With HSE06, we obtain for Li3NbO4 [I4/mmm] a calculated band gap of 2.6 eV.